Computed values

Calculations on a Si dangling bond (backed by three O) with added Br near the interface of SiO2 on Si0.75Ge0.25(110) strained to Si (at a depth of 4.3 Å in amorphous SiO₂ from interface 2) with DFT (r2SCAN) (remark: one site in one model; the site was built around H, so may be tight; a lower structure may be missing; not checked against measurements) yield an energy change upon passivation, with atoms supplied by or released as Br₂ molecules and the Fermi energy at the center of the Si₀.₇₅Ge₀.₂₅ bandgap (negative when exothermic) of -2.79 eV and a reaction energy of passivation by HBr with 1/2 H₂ released (negative if exothermic), EF at mid-gap of Si₀.₇₅Ge₀.₂₅ of -2.26 eV.
Calculations on an extra Br atom at the dangling bond of a Si atom bound to three O atoms near the interface of SiO₂ on the (0001) and (000-1) faces of 4H-SiC (4.6 Å from interface 1 on the amorphous SiO₂ side, Si-face (0001) 4H-SiC/SiO₂ interface) with hybrid DFT (HSE06) (remark: one site in one model; the site was built around H, so may be tight; a lower structure may be missing; not checked against measurements) yield a defect passivation energy (products minus reactants) for a molecular Br₂ reservoir, with EF midway between the VBM and CBM of 4H-SiC of -2.15 eV and an energy of passivation by HBr with release of 1/2 H₂ (exothermic if negative), Fermi level at mid-gap of 4H-SiC of -1.61 eV.